Computed values

[rev-vdW-DF2] SiCl₂(ads) on PtSi(011) (b < a < c setting) with outermost Si layer (remark: this method missed its lab check on binding energies): harmonic ΔG_ads at 200 °C, 10 Pa = -0.79 eV, harmonic ΔG_ads at 300 °C, 10 Pa = -0.53 eV, harmonic ΔG_ads at 400 °C, 10 Pa = -0.28 eV
[r2SCAN + SOC] B2 MgAu (remark: not checked against measurements): spin-summed Fermi surface area = 34.1 Å⁻², ⟨v_F⟩ = 14.1 ×10⁵ m/s, density of states at the Fermi level = 0.270 states/(eV atom)
[scalar-relativistic r2SCAN] vanadium–rubidium neutral-atom pair in isolation, state: lowest found, ratio: interaction energy / unscreened nuclear repulsion energy (remark: not checked against measurements; r2SCAN's free V atom has a configuration that isn't the lowest in CCSD(T)): screening function χ at an internuclear separation of 0.9 Å = 0.0145, screening function χ at an internuclear separation of 1 Å = 0.0104, screening function χ at an internuclear separation of 1.1 Å = 0.00749, screening function χ at an internuclear separation of 1.2 Å = 0.00539, screening function χ at an internuclear separation of 1.3 Å = 0.00391, screening function χ at an internuclear separation of 1.4 Å = 0.00283
[r2SCAN+rVV10//rev-vdW-DF2] reaction CoH(PF3)4(g) + 2 SiH2I2(g) → CoSi(s) + SiI4(g) + 4 PF3(g) + 5/2 H2(g) (remark: this method missed its lab check, putting depositions too far uphill): electronic energy change of the reaction, ΔE = 1.70 eV, Δ_rG at 200 °C, p_i = 1 bar for every gas = -1.55 eV, Δ_rG at 300 °C, p_i = 1 bar for every gas = -2.16 eV, Δ_rG at 400 °C, p_i = 1 bar for every gas = -2.76 eV
[r2SCAN+rVV10] SiCl4 adsorbed on Co(0001), with a full layer of H in fcc hollows, coverage 1.19 per nm², intact: q_ads (Bader, net) = -0.01 e, adsorption-induced work function change = -0.08 eV, absolute net spin population of the adsorbate from Hirshfeld analysis = 0.00 μ_B
[r²SCAN] a-InGaZnO₄, O atom (bonded to 2 In, 1 Ga and 1 Zn; 3.10 Å from the defect) at interstitial H (charge -1; as H on metal; nearest metals In at 1.8 Å, In at 2.0 Å, Ga at 3.0 Å, Ga at 3.0 Å and In at 3.1 Å) (remark: not checked against measurements; a learned potential made the glass; usually not the lowest form at this charge; includes a lasting rearrangement of the glass; without the cell's charged background, about 0.2 eV higher per unit of positive charge; with the core hole its sign may differ): initial-state O 1s core-level binding energy shift relative to the O average in the defect-free film = 0.30 eV, initial-state chemical shift of the O 1s XPS binding energy from the same atom's defect-free value = 0.14 eV
[HSE06] monoclinic HfO2 [P21/c], interstitial N, net spin 0 μB at charge -1 and 1 μB at charge -2 (remark: one charge is never the lowest (negative U); the carrier changes its orbital on the way; one vibration describes it poorly; the host also self-traps holes; from an extrapolated curve; such barriers missed their lab check, and real ones can be far lower): E_b (Marcus), hole capture, q = -2 = 0.10 eV
[r2SCAN+rVV10] Pca2_1 ZrO₂ (011) slab in vacuum (8 cation layers), polar axis along c, each face with 3 extra O in peroxide form per 38 Å² surface cell (remark: not checked against measurements): ⟨M–O⟩ bond length of 3-coordinated O at the negative polar (P⁻) termination = 2.09 Å, ⟨q_Bader⟩ of O bound to 3 cations at the P− face = -1.28 e, mean bond length of peroxide O bound to 1 cation (at the polarization's negative face) = 2.02 Å, mean Bader charge of peroxide O bound to 1 cation (at the polarization's negative face) = -0.54 e, mean bond length of peroxide O bound to 2 cations (at the polarization's negative face) = 2.29 Å, mean Bader charge of peroxide O bound to 2 cations (at the polarization's negative face) = -0.57 e
[harmonic transition-state theory on r2SCAN+rVV10//rev-vdW-DF2] MoNF₄* → MoNF₃* + F* on the Mo/N-terminated β-Mo₂N(001) surface (remark: the same calculation in rev-vdW-DF2 missed its lab check on barriers; the barrier may be too low, as DFT didn't follow the whole path): 200 °C forward rate constant, log10(k/s⁻¹) = 9.4, 300 °C forward rate constant, log10(k/s⁻¹) = 10.0, 400 °C forward rate constant, log10(k/s⁻¹) = 10.4, log10 of the reverse rate constant in s⁻¹ at 300 °C, per site at unit coverages = 4.7
[RPBE//rev-vdW-DF2] reaction of adsorbed cyclo[C(O)CCHCH₂CCHCHCH₂] with adsorbed O to adsorbed cyclo[C(O)CCHCHCCHCHCH₂] and OH on Rh(211): energy barrier measured from the isolated adsorbed reactants = 1.40 eV
[LAK on r2SCAN geometries] amorphous indium gallium zinc oxide with an atomic ratio of In:Ga:Zn = 1:2:1, Ga atom (neighbours O at 1.83, 1.86 and 1.87 Å; nearest metal Zn at 2.91 Å; 1.9 Å from the defect) with the most spin in its sphere at an O vacancy (charge +1; the missing O was bonded to 2 Ga and 1 Zn; nearest metals Zn at 1.8 Å, Ga at 1.9 Å, Ga at 2.3 Å, Ga at 2.9 Å and Ga at 3.6 Å) (remark: a learned potential made the glass; this form is never the stable one in HSE06): integrated s spin density within the atom's PAW sphere = 0.102 electrons, α minus β p-electron population in the atom's PAW sphere = 0.105 electrons, n_d↑ − n_d↓ in the atom's PAW sphere = 0.006 electrons
[PBEsol on HSE06 geometries] aluminum nitride, substitutional phosphorus on the nitrogen site, charge +3, spin 1/2, about C1 symmetry, nucleus: Al with 3 N at 1.83 to 1.86 Å and 1 P at 2.49 Å, 2.49 Å from the atom with the most spin (remark: a lower, rearranged state exists; the isotropic part lacks core polarization): ²⁷Al isotropic hyperfine coupling constant = 7.00 MHz, axial part b of the aluminum-27 hyperfine interaction (A∥ = A_iso + 2b) = 5.86 MHz
[LDA + Kubo-Greenwood on PBEsol geometries] NiAl [Pm-3m], randomly placed interstitial O atoms, 11.8 per 100 lattice sites, atoms at rest, averaged over directions (remark: not checked against measurements): electrical resistivity in the T → 0 limit = 121 μΩ cm, specific residual resistivity of the defects ρ_0/c = 10 μΩ cm per % of sites
[ωB97X-D3(BJ)] transition state (TS) of MoO₂Br₂(g) + SiH₃OH(g) → MoO₂(OSiH₃)Br(g) + HBr(g), singlet path; second reactant: a molecular model of a lone silanol, in its smallest model; surface modeled: silica: r(H–Br) for the bond being formed = 1.60 Å, Mayer bond order of the forming H-Br bond = 0.65
[r2SCAN-D4/SMD//B3LYP-D4 with no outer waters] reaction [Mn(H₂O)₆]²⁺ + C₂H₄NO₂⁻ ⇌ [Mn(C₂H₄NO₂)(H₂O)₄]⁺ + 2 H₂O in aqueous solution, ligand, in any protonation state: glycinate (remark: the same calculation in ωB97M-V/SMD missed its lab check; the method's mean absolute error on like measurements is 8.8 log units): log10 of the stability constant at 25 °C = 10.7
[r²SCAN] Σ9 (111)/(-1-15)[1-10] asymmetric tilt grain boundary in rock-salt TiC (remark: not checked against measurements): specific grain boundary energy = 2.198 J/m², GB excess volume per unit area = 0.18 Å